Q: What does LAK on r²SCAN geometries give for a Zn atom (neighbours O at 1.90, 1.99 and 2.12 Å; nearest metal In at 2.96 Å; 2.27 Å from the defect) at an O vacancy (charge +1; the missing O was bonded to 1 In and 3 Zn; nearest metals In at 1.9 Å, Zn at 2.3 Å, Zn at 2.3 Å, Zn at 2.5 Å and Ga at 3.8 Å) in amorphous InGaZnO4 of low density (5.24 g/cm³) (remark: not checked against measurements; a learned potential made the glass; the isotropic part lacks core polarization; this form is never the stable one in HSE06)?
A: The isotropic ⁶⁷Zn hyperfine coupling constant is 86.0 MHz, the smallest-magnitude principal value of the ⁶⁷Zn hyperfine tensor is 80.0 MHz, the intermediate-magnitude principal component of the zinc-67 hyperfine interaction is 82.0 MHz and the zinc-67 principal hyperfine parameter A of largest magnitude is 95.0 MHz.